Computed values

Task: estimate the LDA on r2SCAN+rVV10 geometries result for an m-ZrO2 (-111) slab in vacuum (P21/c, 6 cation layers) (bare, 1 Y_Zr + 1 H_i per 44 Å² cell, dopants in the second cation layer) (remark: the same calculation in r2SCAN+rVV10 missed its lab check).
Answer: segregation energy of Y dopants from mid-film sites (negative if energetically favourable) -0.001 eV per Y

Q: What does PBEsol on r2SCAN+rVV10 geometries give for an isolated slab with 6 metal-atom layers built from bulk ferroelectric Pca21 HfO2 in the (100) orientation (polarization along c, 1×2 supercell of 51 Å², unpassivated, 1 Y on Hf sites plus 1 H_i, dopants at the surface cation layer) (remark: the same calculation in r2SCAN+rVV10 missed its lab check; the doped film is only metastable; the doped film is only metastable with the dopants in the middle)?
A: The segregation energy of Y dopants from mid-film sites (negative if energetically favourable) is -1.637 eV per Y.